- N_O accompanied by added F near the interface of an a-SiO$_{2}$ layer on a-InGaZnO$_{4}$ (model #2), z = 1.5 Å into amorphous InGaZnO$_{4}$, with z = 0 at interface 1: HISS (remark: one site in one model; the glass itself may hold the carrier; includes a wider rearrangement of the stack; the same calculation in HSE06 missed its lab check) (0/-1) charge transition level above the VBM of amorphous InGaZnO$_{4}$ 3.09 eV